Computed values

- orthorhombic BSeCl in Amm2: SevenNet-l3i5+D3(BJ) (machine-learned potential) highest zone-center phonon frequency of the computed cell 1008 cm-1
- monoclinic CaGaTaO5 in C2/c: MACE-MPA-0 (machine-learned potential) highest zone-center phonon frequency of the computed cell 867.3 cm-1
- SrPdMnSi2 in F222: PET-OMat-S (machine-learned potential) highest zone-center phonon frequency of the computed cell 355.1 cm-1
- Cu2ZnSiSe4 in Pmn21: PET-OMAD-S (machine-learned potential) highest zone-center phonon frequency of the computed cell 406.9 cm-1